[r²SCAN] FeV2S4 [C2/m], (100) surface plane, outermost layer half a plane of Fe, subsurface S: local magnetic moment of the topmost Fe atoms = 3.09 Bohr magnetons, local magnetic moment of the topmost V atoms = 1.68 Bohr magnetons
[r²SCAN+rVV10] CsGdS2 [R-3m], (10-14) surface, ending in S over CsGd: local magnetic moment of the topmost Gd atoms = 6.96 Bohr magnetons
[r²SCAN] MnAl12 [Im-3], (100) surface plane, outermost layer 4 Al, subsurface MnAl4: local magnetic moment of the topmost Mn atoms = 2.76 Bohr magnetons
[r²SCAN+U] Sr2MnWO6 [P21/c], (001) surface plane, outermost layer half a plane of Sr, subsurface O: local magnetic moment of the topmost Mn atoms = 4.00 Bohr magnetons